DFT results

Task: estimate the r2SCAN result for Cl replacing Si at the (113) twin boundary in C54-phase TiSi2 (one solute atom per 0.72 nm², substituted for Si lying 0.3 Å from the boundary plane, a and c taken as the shortest and longest axes) (remark: not checked against measurements; the solute relaxes over 1 Å off that site).
Answer: segregation energy relative to a substitutional site in bulk TiSi2 (negative = favorable segregation) 0.11 eV